DFT results

Within RPBE ΔSCF on r2SCAN+rVV10 geometries, an I atom (bonded to 3 Ru of the surface) of reacted EtI (split into C2H5 (on Ru) and I (on Ru)) on bare Ru(0001) surface (at a coverage of 0.99/nm²) (remark: its lab check passed, but had no case like this; other products may be lower) is found to have an I 3d5/2 binding energy (referenced to the Fermi level, calibrated to one measured line) of 620.03 eV.
Within RPBE ΔSCF on r2SCAN+rVV10 geometries, an I atom (in I3Ti; bonded to Ti, and to Al and 2 Ru of the surface) of reacted TiI4 (split into I3Ti (on Al and Ru) and I (on Al and Ru)) on bare, unpassivated (110) RuAl (at a coverage of 1.00/nm²) (remark: its lab check passed, but had no case like this; other products may be lower) is found to have an I 3d5/2 binding energy (referenced to the Fermi level, calibrated to one measured line) of 619.90 eV.
Within HSE06 ΔSCF on r2SCAN+rVV10 geometries, an I atom (bonded to Al; one of 3 alike) of gaseous aluminium triiodide (AlI3) (isolated gas-phase molecule) (remark: its lab check passed, but lacked some of these elements) is found to have an I 3d5/2 binding energy (referenced to the vacuum level, calibrated to one measured line) of 626.57 eV and an I 3d5/2 core-electron binding energy shift (ΔCEBE) relative to I bound to H in an isolated HI molecule of -0.99 eV.
Within r2SCAN ΔSCF on r2SCAN+rVV10 geometries, an I atom (bonded to 3 Co of the surface; one of 2 alike) of reacted SiH2I2 (split into SiH (on Co), H (on Co) and 2 × I (on Co)) on bare Co(0001) surface (at a coverage of 1.19/nm²) (remark: its lab check passed, but had no case like this; other products may be lower) is found to have an I 3d5/2 binding energy (referenced to the Fermi level, calibrated to one measured line) of 619.54 eV.
An I atom (bonded to 3 Cu of the surface) of reacted HI (split into I (on Cu) and H (on Cu)) on bare Cu(111) surface (at a coverage of 1.14/nm²) was studied in RPBE ΔSCF on r2SCAN+rVV10 geometries (remark: its lab check passed, but had no case like this; other products may be lower), where its I 3d5/2 binding energy (referenced to the Fermi level, calibrated to one measured line) equals 619.49 eV.
Within PBEsol ΔSCF on r2SCAN+rVV10 geometries, an I atom (bonded to C) of gaseous iodomethane (CH3I) (isolated gas-phase molecule) is found to have an I 3d5/2 binding energy (referenced to the vacuum level, calibrated to one measured line) of 626.76 eV and an I 3d5/2 core-electron binding energy shift (ΔCEBE) relative to I bound to H in an isolated HI molecule of -0.80 eV.
An I atom (bonded to Si, and to Ga of the surface) of intact adsorbed SiH2I2 on pristine surface of amorphous InGaZnO4 (at a coverage of 0.86/nm²) was studied in HSE06 ΔSCF on r2SCAN+rVV10 geometries (remark: its lab check passed, but had no case like this; one small patch, and a learned potential made the glass; at best metastable, as a reacted form is lower), where its BE(I 3d5/2) relative to E_vac of the surface prior to adsorption (single-line experimental calibration) equals 625.55 eV.
Within r2SCAN ΔSCF on r2SCAN+rVV10 geometries, an I atom (no bond to the surface; accepting 3 H bonds from O) of reacted HI (split into I (with no bond to the surface) and H (on O)) on hydroxylated α-Al2O3(0001), with 15.3 bridging OH per nm² (coverage 0.73 per nm²) (remark: its lab check passed, but had no case like this; other products may be lower) is found to have a BE(I 3d5/2) relative to E_vac of the surface prior to adsorption (single-line experimental calibration) of 622.66 eV.
An I atom (bonded to Hf, and to 2 Mo of the surface) of intact adsorbed HfI4 on half-monolayer (2×1) phase of O in triply coordinated sites on Mo(110) (at a coverage of 0.89/nm²) was studied in RPBE ΔSCF on r2SCAN+rVV10 geometries (remark: its lab check passed, but had no case like this), where its I 3d5/2 binding energy (referenced to the Fermi level, calibrated to one measured line) equals 619.61 eV.
An I atom (bonded to Hf of the surface; accepting an H bond from O) of reacted HI (split into I (on Hf) and H (on O)) on hydroxylated monoclinic HfO2(-111) surface (2.3 terminal OH/nm², 2.3 bridging OH/nm²) (at a coverage of 0.76/nm²) was studied in PBEsol ΔSCF on r2SCAN+rVV10 geometries (remark: its lab check passed, but had no case like this; other products may be lower), where its BE(I 3d5/2) relative to E_vac of the surface prior to adsorption (single-line experimental calibration) equals 623.73 eV.
An I atom (bonded to Zr; one of 4 alike) of gaseous zirconium tetraiodide (ZrI4) (isolated gas-phase molecule) was studied in r2SCAN ΔSCF on r2SCAN+rVV10 geometries (remark: its lab check passed, but lacked some of these elements), where its I 3d5/2 binding energy (referenced to the vacuum level, calibrated to one measured line) equals 626.21 eV, its I 3d5/2 core-electron binding energy shift (ΔCEBE) relative to I bound to H in an isolated HI molecule equals -1.35 eV, its I 3d5/2 BE shift, initial-state part (reference: I bonded to H in gas-phase HI) equals 0.00 eV and its screening contribution to the I 3d5/2 binding energy shift with respect to I bound to H in gaseous HI equals -1.35 eV.
An I atom (bonded to Si; one of 3 alike) of intact adsorbed SiI4 on bare, unpassivated (110) NiAl (at a coverage of 1.08/nm²) was studied in RPBE ΔSCF on r2SCAN+rVV10 geometries (remark: its lab check passed, but had no case like this; at best metastable, as a reacted form is lower), where its I 3d5/2 binding energy (referenced to the Fermi level, calibrated to one measured line) equals 619.97 eV.
Within r2SCAN ΔSCF on r2SCAN+rVV10 geometries, an I atom (bonded to Ta of the surface) of reacted SiH2I2 (split into H2ISi (on Ta) and I (on Ta)) on bare, distorted (100) surface of cubic TaN (at a coverage of 0.65/nm²) (remark: its lab check passed, but had no case like this; the thin slab distorts; the surface is metastable, as it has a lower form; the slab is probably too thin, so it may be 0.4 eV off; other products may be lower) is found to have an I 3d5/2 binding energy (referenced to the Fermi level, calibrated to one measured line) of 619.52 eV.
An I atom (bonded to 2 Ni of the surface) of reacted SiH2I2 (split into SiH2 (on Ni and Si), I (on Ni) and I (on Si)) on bare NiSi(010), in the setting Pnma, whose b is the shortest axis (coverage 0.89 per nm²) was studied in PBEsol ΔSCF on r2SCAN+rVV10 geometries (remark: its lab check passed, but had no case like this; the thin slab distorts; the surface is metastable, as it has a lower form; other products may be lower), where its I 3d5/2 binding energy (referenced to the Fermi level, calibrated to one measured line) equals 619.35 eV.
An I atom (bonded to Ti of the surface; one of 2 alike) of reacted SiH2I2 (split into SiH2 (on Si and Ti) and 2 × I (on Ti)) on clean (001)-oriented C54 TiSi2 surface (at a coverage of 0.64/nm²) was studied in r2SCAN ΔSCF on r2SCAN+rVV10 geometries (remark: its lab check passed, but had no case like this; the thin slab distorts; the surface is metastable, as it has a lower form; other products may be lower), where its I 3d5/2 binding energy (referenced to the Fermi level, calibrated to one measured line) equals 618.95 eV.
Within r2SCAN ΔSCF on r2SCAN+rVV10 geometries, an I atom (bonded to 2 Zr of the surface) of reacted SiH2I2 (split into SiH2 (on O and Zr), I (on Zr) and I (with no bond to the surface)) on hydroxylated monoclinic ZrO2(-111), with 4.5 bridging OH per nm² (coverage 0.75 per nm²) (remark: its lab check passed, but had no case like this; other products may be lower) is found to have a BE(I 3d5/2) relative to E_vac of the surface prior to adsorption (single-line experimental calibration) of 623.47 eV.
Within HSE06 ΔSCF on r2SCAN+rVV10 geometries, an I atom (no bond to the surface; accepting 3 H bonds from N) of reacted HI (split into I (with no bond to the surface) and H (on N)) on (0001) surface of β-Si3N4 with NH2 and NH coverages of 6.0 and 6.0 nm⁻² (at a coverage of 0.67/nm²) (remark: its lab check passed, but had no case like this; other products may be lower) is found to have a BE(I 3d5/2) relative to E_vac of the surface prior to adsorption (single-line experimental calibration) of 621.76 eV.
Within r2SCAN ΔSCF on r2SCAN+rVV10 geometries, an I atom (bonded to Ge; one of 4 alike) of gaseous germanium tetraiodide (GeI4) (isolated gas-phase molecule) is found to have an I 3d5/2 binding energy (referenced to the vacuum level, calibrated to one measured line) of 626.42 eV, an I 3d5/2 core-electron binding energy shift (ΔCEBE) relative to I bound to H in an isolated HI molecule of -1.14 eV, an I 3d5/2 BE shift, initial-state part (reference: I bonded to H in gas-phase HI) of 0.22 eV and a screening contribution to the I 3d5/2 binding energy shift with respect to I bound to H in gaseous HI of -1.36 eV.
Within r2SCAN ΔSCF on r2SCAN+rVV10 geometries, an I atom (in H2ISi; bonded to Si) of the adsorbed product of the step Si-H* + SiH2I2 → Si-SiH2I* + HI on Si(100)-(2×1) with two H atoms per dimer, one at each end (at a coverage of 0.85/nm²) (remark: its lab check passed, but had no case like this; the product may have lower forms) is found to have a BE(I 3d5/2) relative to E_vac of the surface prior to adsorption (single-line experimental calibration) of 624.78 eV.
An I atom (bonded to Hf, and to 3 W of the surface; one of 2 alike) of intact adsorbed HfI4 on bare W(110) surface (at a coverage of 0.88/nm²) was studied in PBEsol ΔSCF on r2SCAN+rVV10 geometries (remark: its lab check passed, but had no case like this; partly dissociated, with a bond stretched by over 18%), where its I 3d5/2 binding energy (referenced to the Fermi level, calibrated to one measured line) equals 620.49 eV.
Within HSE06 ΔSCF on r2SCAN+rVV10 geometries, an I atom (bonded to Hf; one of 4 alike) of intact adsorbed HfI4 on α-quartz SiO2(0001) with a geminal silanol density of 9.7 nm⁻² (at a coverage of 0.70/nm²) (remark: its lab check passed, but had no case like this) is found to have a BE(I 3d5/2) relative to E_vac of the surface prior to adsorption (single-line experimental calibration) of 625.20 eV.
An I atom (bonded to 5 F) of gaseous iodine pentafluoride (IF5) (isolated molecule) was studied in HSE06 ΔSCF on r2SCAN+rVV10 geometries, where its I 3d5/2 binding energy (referenced to the vacuum level, calibrated to one measured line) equals 633.58 eV and its I 3d5/2 core-electron binding energy shift (ΔCEBE) relative to I bound to H in an isolated HI molecule equals 6.02 eV.
An I atom (bonded to In; one of 3 alike) of gaseous indium triiodide (InI3) (isolated gas-phase molecule) was studied in PBEsol ΔSCF on r2SCAN+rVV10 geometries (remark: its lab check passed, but lacked some of these elements), where its I 3d5/2 binding energy (referenced to the vacuum level, calibrated to one measured line) equals 626.36 eV and its I 3d5/2 core-electron binding energy shift (ΔCEBE) relative to I bound to H in an isolated HI molecule equals -1.20 eV.
An I atom (bonded to C) of gaseous iodoethane (EtI) (isolated gas-phase molecule) was studied in r2SCAN ΔSCF on r2SCAN+rVV10 geometries, where its I 3d5/2 binding energy (referenced to the vacuum level, calibrated to one measured line) equals 626.33 eV, its I 3d5/2 core-electron binding energy shift (ΔCEBE) relative to I bound to H in an isolated HI molecule equals -1.23 eV, its I 3d5/2 BE shift, initial-state part (reference: I bonded to H in gas-phase HI) equals -0.63 eV and its screening contribution to the I 3d5/2 binding energy shift with respect to I bound to H in gaseous HI equals -0.60 eV.